Computed values

r2SCAN meta-GGA gives TiZrCN (P4/mmm) a mean density of states in a window of roughly ±0.2 eV centred on E_F of 0.290 states/eV per atom and a mean carrier speed at the Fermi energy of 6.888 10⁵ m/s.

revTPSS predicts that NbWGe2Si2 (C2/m) (+1.6% biaxial strain in the (001) plane, other dimensions held) has a mean density of states in a window of roughly ±0.2 eV centred on E_F of 0.262 states/eV per atom.

DFT (PBEsol) predicts that AgCu2Bi4 (R-3m) has a mean density of states in a window of roughly ±0.2 eV centred on E_F of 0.430 states/eV per atom.

r2SCAN meta-GGA predicts that UCo4Sn (F-43m) has a mean density of states in a window of roughly ±0.2 eV centred on E_F of 1.082 states/eV per atom.

vdW-DF3-opt1 predicts that PdCuSn4 (P4/mmm) (+1.5% uniaxial deformation along [001]) has a mean density of states in a window of roughly ±0.2 eV centred on E_F of 0.371 states/eV per atom.

DFT (PBEsol) gives TaWMo2C4 (P3m1) a mean density of states in a window of roughly ±0.2 eV centred on E_F of 0.343 states/eV per atom.

DFT (PBEsol) gives Sc6C (P-31m) a mean density of states in a window of roughly ±0.2 eV centred on E_F of 1.706 states/eV per atom, a modulus of rigidity (Hill average) of 27.27 GPa, a modulus of elasticity (Hill average) of 71.10 GPa, a c11 of 113.3 GPa, a c12 of 44.55 GPa and a c13 of 27.53 GPa.

rVV10 gives CoSnBi (R-3m) a mean density of states in a window of roughly ±0.2 eV centred on E_F of 0.730 states/eV per atom, a modulus of rigidity (Hill average) of 22.66 GPa, a modulus of elasticity (Hill average) of 60.50 GPa, a c11 of 108.0 GPa, a c12 of 56.90 GPa and a c13 of 50.19 GPa.

PBEsol+SOC predicts that Dy2CuGa (P4/mmm) (remark: not the ground state) has a mean density of states in a window of roughly ±0.2 eV centred on E_F of 3.992 states/eV per atom, a largest on-site spin moment of 4.516 μ_B and a magnitude of the largest atomic orbital magnetic moment of 3.274 μ_B.

DFT (PBEsol) predicts that Nb3Au (Pm-3n) (+3% biaxial strain in the (111) plane, other dimensions held) has a mean density of states in a window of roughly ±0.2 eV centred on E_F of 1.508 states/eV per atom, a strain energy of 36.90 meV per atom and a mean in-plane stress σ_∥ (positive = tensile) of 11.19 GPa.

r2SCAN meta-GGA predicts that Au3Cu (Pmmn) has a mean density of states in a window of roughly ±0.2 eV centred on E_F of 0.276 states/eV per atom and a relative energy vs. the Pm-3m polymorph of 10.31 meV per atom.

r2SCAN meta-GGA predicts that WCu5 (Amm2) ((100) in-plane biaxial strain of -4.5%, no out-of-plane cell relaxation) has a mean density of states in a window of roughly ±0.2 eV centred on E_F of 0.469 states/eV per atom, a strain energy of 83.89 meV per atom and a mean in-plane stress σ_∥ (positive = tensile) of -26.90 GPa.

optPBE-vdW predicts that MoRhNiAg (P4mm) has a mean density of states in a window of roughly ±0.2 eV centred on E_F of 1.256 states/eV per atom and a mean carrier speed at the Fermi energy of 2.672 10⁵ m/s.

TASK gives Mo3Ge (P6_3/mmc) a mean density of states in a window of roughly ±0.2 eV centred on E_F of 0.538 states/eV per atom.

rVV10 gives molybdenum disulfide (R-3m) a mean density of states in a window of roughly ±0.2 eV centred on E_F of 0.465 states/eV per atom, a mean carrier speed at the Fermi energy of 3.604 10⁵ m/s, a modulus of rigidity (Hill average) of 34.61 GPa, a modulus of elasticity (Hill average) of 84.04 GPa, a c11 of 154.9 GPa and a c12 of 2.28 GPa. In the lab, MoS2 (phase not stated) shows a Young's modulus of 270 GPa (ultrathin 2D layer).

PBEsol+SOC gives CaLaSe2 (P4/mmm) a mean density of states in a window of roughly ±0.2 eV centred on E_F of 0.347 states/eV per atom, a mean carrier speed at the Fermi energy of 6.924 10⁵ m/s, a modulus of rigidity (Hill average) of 36.38 GPa, a modulus of elasticity (Hill average) of 92.01 GPa, a c11 of 111.5 GPa and a c12 of 67.24 GPa.